Calculated properties

With r2SCAN+rVV10, we obtain for C30H26MnN4O4S2 in P-1, #2 an electron density of states mass of 7.0 m_e, an effective density of conduction states at 300 K of 4.6e+20 per cm³, a distance to the next conduction band of its spin of 0.02 eV, a distance to the conduction bottom of the other spin of 0.02 eV, a hole density of states mass of 12 m_e and an effective density of valence states at 300 K of 1e+21 per cm³. With r2SCAN meta-GGA, we obtain for KNO3 phase IV in Pnma an electron density of states mass of 15 m_e, an effective density of conduction states at 300 K of 1.4e+21 per cm³, a distance to the next conduction band of 0.00 eV, a hole mass of 8.3 m_e, a hole density of states mass of 13 m_e and an effective density of valence states at 300 K of 1.2e+21 per cm³. With r2SCAN+rVV10, we obtain for C30H20Cu4N2O16 in P-1, #2 an electron density of states mass of 18 m_e, an effective density of conduction states at 300 K of 1.9e+21 per cm³, a distance to the next conduction band of its spin of 0.01 eV, a hole density of states mass of 9.5 m_e, an effective density of valence states at 300 K of 7.3e+20 per cm³ and a distance to the next valence band of its spin of 0.00 eV. Calculations on BaV(SO4)2 in R-3 with r2SCAN+U yield an electron density of states mass of 15 m_e, an effective density of conduction states at 300 K of 1.5e+21 per cm³, a distance to the next conduction band of its spin of 0.00 eV, a distance to the conduction bottom of the other spin of 0.23 eV, a hole density of states mass of 32 m_e and an effective density of valence states at 300 K of 4.5e+21 per cm³. With r2SCAN+rVV10, we obtain for C4H7N3O4S in P21/c, #14 an electron density of states mass of 7.2 m_e, an effective density of conduction states at 300 K of 4.8e+20 per cm³, a distance to the next conduction band of 0.00 eV, a hole mass of 4.8 m_e, a hole density of states mass of 8.7 m_e and an effective density of valence states at 300 K of 6.4e+20 per cm³. Calculations on PaRuV2O8 in Cmmm with r2SCAN+U yield an electron density of states mass of 9.8 m_e, an effective density of conduction states at 300 K of 7.8e+20 per cm³, a distance to the next conduction band of its spin of 0.09 eV, a hole mass of 2.0 m_e, a hole density of states mass of 3.6 m_e and an effective density of valence states at 300 K of 1.7e+20 per cm³. Calculations on Ra3PbS4 in Pmmm, #47 with r2SCAN+rVV10 yield an electron density of states mass of 1.2 m_e, an effective density of conduction states at 300 K of 3.3e+19 per cm³, a distance to the next conduction band of 1.10 eV, a hole mass of 0.78 m_e, a hole density of states mass of 1.3 m_e and an effective density of valence states at 300 K of 3.5e+19 per cm³. Calculations on YAcF6 in P42/m, #84 with r2SCAN meta-GGA yield an electron density of states mass of 0.61 m_e, an effective density of conduction states at 300 K of 1.2e+19 per cm³, a distance to the next conduction band of 0.86 eV, a hole mass of 7.3 m_e, a hole density of states mass of 15 m_e and an effective density of valence states at 300 K of 1.4e+21 per cm³. With r2SCAN meta-GGA, we obtain for Sr2MgZrS5 in Cmc21 an electron density of states mass of 1.3 m_e, an effective density of conduction states at 300 K of 3.7e+19 per cm³, a distance to the next conduction band of 0.09 eV, a hole mass of 0.94 m_e, a hole density of states mass of 1.1 m_e and an effective density of valence states at 300 K of 2.7e+19 per cm³. Calculations on Ra2HfSe2S2 in I4/mmm, #139 with r2SCAN+rVV10 yield an electron density of states mass of 0.96 m_e, an effective density of conduction states at 300 K of 2.4e+19 per cm³, a distance to the next conduction band of 0.82 eV, a hole mass of 0.97 m_e, a hole density of states mass of 2.7 m_e and an effective density of valence states at 300 K of 1.1e+20 per cm³. With r2SCAN meta-GGA, we obtain for ordered Hf0.5Zr0.5O2 in P21, #4 an electron density of states mass of 7.0 m_e, an effective density of conduction states at 300 K of 4.6e+20 per cm³, a distance to the next conduction band of 0.00 eV, a hole mass of 2.2 m_e, a hole density of states mass of 2.7 m_e and an effective density of valence states at 300 K of 1.1e+20 per cm³. Calculations on C8H20Cl2N2O3Pt in P-1 with r2SCAN+rVV10 yield an electron density of states mass of 3.8 m_e, an effective density of conduction states at 300 K of 1.8e+20 per cm³, a distance to the next conduction band of 0.14 eV, a hole mass of 23 m_e, a hole density of states mass of 11 m_e and an effective density of valence states at 300 K of 8.9e+20 per cm³.